Q: What does PBEsol ΔSCF on r2SCAN+rVV10 geometries give for an Al atom (bonded to 3 C, and to O and Al of the surface) of intact adsorbed AlEt3 on bare (0001) surface of α-Al₂O₃ (adsorbed at an areal density of 0.73/nm²) (remark: not checked against measurements; at best metastable, as a reacted form is lower)?
A: The Al 2p3/2 core-level shift (CLS) referenced to Al with 3 bonded C neighbors in the isolated AlEt3 molecule is -0.64 eV.